Computed values

Calculations on the (100) surface of Bi2O2S (I4/mmm) (5.7 Å film) with SCAN (remark: doubtful: it includes the strain energy of another functional's geometry) yield a surface energy of 0.93 J/m2.
Calculations on the ordered WGe0.5Si1.5 (010) surface (Amm2, #38) (9.2 Å film) with DFT-PBE (remark: doubtful) yield a density of states within about 0.2 eV of the Fermi level of 0.507 states/eV per atom.